DFT results

Crystal & System & Functional & Remark & Shortest Cl-W bond length between adsorbate and surface [Å] \\
\hline
HCl adsorbed on bare W(110) & coverage 0.88 per nm², intact & rev-vdW-DF2 & at best metastable, as a reacted form is lower in r2SCAN+rVV10 & 2.69 \\